We ran PBEsol on PdNi₃Ge₂Si₂ (Pm) and found that its a-axis length is 5.294 Å, its b-axis length is 3.442 Å, its c-axis lattice parameter is 5.790 Å, its density ρ is 7.616 g/cm^3, its average nearest-neighbor distance is 2.323 Å and its lattice parameter β (conventional cell) is 90.50 degrees.